DFT results

With scalar-relativistic CCSD(T), we obtain for an isolated pair of neutral Kr and Os atoms (lowest electronic state found, relative to the separate atoms) (remark: not checked against measurements; lacks spin-orbit coupling, which matters here) an interaction energy (1.1 Å apart) of 144.4 eV, an interaction energy (1.2 Å apart) of 92.85 eV, an interaction energy (1.3 Å apart) of 60.44 eV, an interaction energy (1.4 Å apart) of 39.72 eV, an interaction energy (1.5 Å apart) of 26.31 eV and an interaction energy (1.6 Å apart) of 17.58 eV. With ωB97M-V//r²SCAN+rVV10, we obtain for Sn(tBu)(NMe2)3 adsorbed on α-cristobalite SiO2(101) with 4.9 single silanols per nm² (undissociated, 0.61 molecules/nm²) (remark: the same calculation in r2SCAN+rVV10 missed its lab check) an adsorption energy (negative if bound) of -1.24 eV. With HSE06 ΔSCF on r²SCAN+rVV10 geometries, we obtain for a surface O atom (bonded to 2 Hf, and to Si of the adsorbate; accepting an H bond from O; 0.1 Å below the adsorbate-free surface's top heavy atom) beside reacted SiMe3Cl (split into C3H9Si (on O) and Cl (on Hf)) on hydroxylated (001) face of monoclinic-phase HfO2 bearing 7.6 bridging OH groups per square nanometer (0.95 nm⁻² coverage) (remark: its lab check passed, but had no case like this; other products may be lower) a core-level O 1s binding energy (from the vacuum level of the adsorbate-free surface, calibrated to one measured line) of 536.23 eV and a core-level O 1s binding-energy shift (relative to the substrate's own line) of 0.92 eV. With harmonic transition-state theory on optB88-vdW//rev-vdW-DF2, we obtain for NHNH* → 2 NH* on Ir(111) (remark: the same calculation in rev-vdW-DF2 missed its lab check on barriers) a log10 of the forward rate constant in s⁻¹ (200 °C) of 2.2, a log10 of the forward rate constant in s⁻¹ (300 °C) of 4.1, a log10 of the forward rate constant in s⁻¹ (400 °C) of 5.4, a log10 of the backward rate constant in s⁻¹ (300 °C, per site at unit coverages) of -8.9 and a log10 of the reaction probability per collision from the gas (300 °C) of 0.0.